Zr on Si's site near the interface of orthorhombic Hf0.5Zr0.5O2(100) on amorphous SiO2, 1.1 Å into the amorphous SiO2 from interface 1, at a site bonded to 4 O by HISS (remark: one site in one model; involves a charge at which the stack's own anions bond to each other; the same calculation in HSE06 missed its lab check) -> CTL (+2/0) relative to the o-Hf0.5Zr0.5O2 VBM 1.85 eV
H atom in an interstitial position near the boundary between orthorhombic Hf0.5Zr0.5O2(100) and amorphous Al2O3, 0.1 Å into the amorphous Al2O3 from interface 1, bonded to 1 O at charge +1, bonded to 2 Al at charge -1 by HISS (remark: one site in one model; a metastable level in HSE06; the H stays a proton, with its electrons on the stack's own atoms; its depth differs with its charge; the same calculation in HSE06 missed its lab check) -> CTL (0/-1) relative to the o-Hf0.5Zr0.5O2 VBM 3.64 eV